DFT results

2H-WTe2 (space group P63/mmc), sheet, 1 layer by DFT-PBE => electron affinity (EA) 2.88 eV
Al2NbRu4Ti (space group R-3m, #166), neutral Ru_Nb defect, supercell size: 32 atoms, reference: pure elements by DFT-r2SCAN (remark: doubtful: it includes the strain energy of another functional's geometry) => formation energy 2.47 eV
Ge3Hf5 (space group P63/mcm, #193), Al_Ge defect, 16.7% Al-doped by DFT-PBE => unit cell dimension a 8.017 Å, cell length c 5.587 Å, mean distance between the dopant and its 11 nearest neighbours 2.946 Å, relative change in volume per atom 0.796 %
ZnSnO3 (space group R32) by DFT-PBEsol => unit cell dimension a 5.277 Å, cell length c 14.22 Å
Al3Ga2InP6 (space group P31m, #157) by DFT (LDA) => average volume per atom 20.6 A^3/atom
NbSe3TeW (space group P3m1, #156), neutral W_Se defect (site 1 of 3), supercell size: 24 atoms, reference: pure elements by DFT-PBE (remark: doubtful: it includes the strain energy of another functional's geometry) => formation energy 5.29 eV
cubic BaO3Zr, neutral V_O defect, cell size N_atoms = 35 by DFT-PBE => calculated widest band gap in the vicinity of the Fermi level 2.857 eV, calculated E_gap (HOMO-LUMO) 0.136 eV; vs measured: undoped BaO3Zr (cubic perovskite, Pm-3m): band gap 5.3 eV
GeMnO3 ilmenite, Au_Mn defect, 1 out of 8 by DFT-r2SCAN => net spin magnetisation per cell 4.002 Bohr magnetons, maximum local spin moment 4.515 Bohr magnetons